First-principles data

Formula	Symmetry	Functional	Result
Au3In	I4/mmm	r2SCAN meta-GGA	formation energy -0.13 eV/atom
orthorhombic BaMgPdGa2	Imm2	r2SCAN meta-GGA	interband part of Im ε(ω) at a photon energy of 3 eV 9.1; interband part of Im ε(ω) at a photon energy of 5 eV 4.9